DFT results

Formula, Symmetry, Method, Result
Ba3ZnGa2, "Cmmm, orthorhombic", DFT (r2SCAN), permittivity at 633 nm (ε1) -11; permittivity at 633 nm (ε2) 14
RbPrSe2, "R-3m, rhombohedral", r2SCAN+rVV10, bulk modulus 38 GPa
CuTeSeCl, "P21/c, monoclinic", r2SCAN+SOC, valence spin splitting 0.00 meV; valence spin splitting coefficient α 0.00 eV Å; conduction spin splitting 0.00 meV; conduction spin splitting coefficient α 0.00 eV Å
PtSe2O5, "C2/c, monoclinic", r2SCAN+rVV10, energy above hull 68 meV/atom; cohesive energy 3.89 eV/atom; density 6.22 g/cm³; formation energy with spin-orbit coupling -0.665 eV/atom
HfV2Ga4, "I4/mmm, tetragonal", DFT (r2SCAN), quadrupole coupling size (V) 5.43 MHz; highest NQR line (V) 1.16 MHz; field gradient Vzz (Ga) -5.80 ×10²¹ V/m²; field gradient's asymmetry (Ga) 0.46; quadrupole coupling size (Ga) 24.0 MHz; highest NQR line (Ga) 12.4 MHz
Ca2Co3O8, "P-1, triclinic", r2SCAN+U, electron effective mass 28.00 m_e
HfTaCu2Ge4, "P4mm, tetragonal", DFT (r2SCAN), nearest neighbours (Cu–Ge) 2.46 Å; nearest neighbours (Ge–Ge) 2.62 Å; nearest neighbours (Ta–Ge) 2.74 Å; nearest neighbours (Hf–Ge) 2.75 Å
CH7F5N4Zr, "Pnma, orthorhombic", r2SCAN+rVV10, electron mass (along a) 7.4 m_e; electron mass (along b) 19 m_e